| Formula | Space group | Case | Theory | WF [eV] |
|---|---|---|---|---|
| Sc2SbAs | P4/nmm | (110)-oriented surface | r²SCAN | 4.33 |
| Co2Ir3 | C2/m | (21-1) surface | r²SCAN | 5.24 |
| Hf2CI2 | P-3m1 | (0001)-oriented surface | r2SCAN+rVV10 | 3.47 |
| Th2Hf3 | Cmcm | (100)-oriented surface | r²SCAN | 2.91 |
| CaPrGe3 | Cmcm | (101)-oriented surface | r²SCAN | 3.55 |
| La3Os4Ir2 | P-3m1 | (0001)-oriented surface | r2SCAN+rVV10 | 2.66 |
| PtPbBi | F-43m | (100) surface | r2SCAN+rVV10 | 4.35 |
| Zr6CO2 | P-31m | (0001)-oriented surface | r²SCAN | 3.83 |
| WCo2Zn | Fm-3m | (331)-oriented surface | r²SCAN | 4.65 |
| TaPt | P4/mmm | (211)-oriented surface | r²SCAN | 4.42 |
| Ti2W2Au2C3 | P-3m1 | (0001)-oriented surface | r²SCAN | 4.88 |
| NbNi8 | I4/mmm | (301)-oriented surface | PBEsol | 5.04 |
| LaNi2Zn3 | P6/mmm | (11-20)-oriented surface, no spin | r²SCAN | 3.65 |
| PdSn2 | I4/mcm | (101) surface | r²SCAN | 4.29 |
| ScVRu2 | P4/mmm | (001)-oriented surface | r²SCAN | 2.63 |
| InZr3N2 | P63/mmc | (10-10)-oriented surface | r²SCAN | 3.40 |
| TiPt5Si | P4/mmm | (112)-oriented surface | r²SCAN | 5.38 |
| Nb6PdAu | Pm-3 | (211) surface | r²SCAN | 3.99 |
| BaCuGa | C2/m | (20-1) surface | r²SCAN | 1.97 |
| Ti4Os5Ge | P4/m | (110) surface | r²SCAN | 4.08 |
| Bi2O5 | C2/c | (31-1)-oriented surface | r2SCAN+rVV10 | 6.30 |
| ScNb2Tc2 | I4/mmm | (105)-oriented surface | r²SCAN | 4.46 |
| NbAg | P4/nmm | (110) surface | r²SCAN | 4.48 |
| RhBi2 | P21/c | (001) surface | r²SCAN | 4.32 |
| Zr5Sn3O | P63/mcm | (0001)-oriented surface | r²SCAN | 3.32 |
| Re3B4 | P63/mmc | (10-11) surface | r²SCAN | 4.90 |
| MgZr3N | Pm-3m | (221)-oriented surface | r²SCAN | 3.68 |
| Ta8Zn3 | C2/m | (001)-oriented surface | r²SCAN | 4.38 |
| Ti3SiN2 | P63/mmc | (10-10)-oriented surface | r²SCAN | 3.35 |
| WPt3 | I4/mmm | (112) surface | r²SCAN | 5.37 |
| FeRh3 | Pm-3m | (111) surface | r²SCAN | 4.86 |
| YGa2Al | P-3m1 | (0001)-oriented surface | r²SCAN | 3.91 |